Relaxed structures from a DFT study of a free-standing (001) film of 2 cation layers cut from α-PbO2-type (Pbcn) TiO2; indexed on a 4.5 × 5.5 × 4.9 Å cell, bare

They can include metastable forms, forms that only their symmetry keeps from distorting, and reference structures, such as a clean host or a free molecule. Many lattices were held, and may come from another functional. Learned potentials proposed many of the starting structures, and made any amorphous part.

A film (8 O and 4 Ti atoms), relaxed in r2SCAN+rVV10:
12
Lattice="4.5346 0 0 0 5.4975 0 0 0 18.2" pbc="T T F"
O 3.506 0.54 6.999
O 3.288 3.289 6.999
Ti 3.809 1.944 8.08
Ti 2.985 4.693 8.08
O 1.036 2.064 8.653
O 1.223 4.813 8.653
O 3.303 0.684 9.547
O 3.491 3.433 9.547
Ti 1.542 0.805 10.12
Ti 0.718 3.554 10.12
O 1.24 2.209 11.201
O 1.02 4.958 11.201
